Computed values

Formula  System  Functional  Remark  Quadrupole coupling C_Q of ¹⁷O [MHz]
amorphous InGaZnO4  O atom (bonded to 2 In and 1 Ga; 2.82 Å from the defect) at an O vacancy holding two H (charge +2; as one H on metal and a hydroxyl; the missing O was bonded to 3 In and 1 Zn; nearest metals In at 1.8 Å, Zn at 2.0 Å, In at 2.4 Å, In at 2.6 Å and Ga at 3.5 Å)  HSE06 on r2SCAN geometries  such values missed their lab check; a learned potential made the glass; includes a lasting rearrangement of the glass  4.20